DFT results

| Crystal | Space group | Theory | Remark | Result |
|---|---|---|---|---|
| ThRhIn5 | No. 123 | r2SCAN+rVV10 | - | E_form -0.50 eV per atom |
| rock-salt RbF | Fm-3m | PBE0 | - | net spin moment 0.00 Bohr magnetons per atom |
| KSbO2 | No. 15 | HSE06 | without LO-TO splitting | highest-frequency Γ mode without LO–TO splitting 631 cm-1 |
| TlBa2TaO6 | R-3 | r2SCAN | - | cell volume per atom 14.9 Å^3/atom |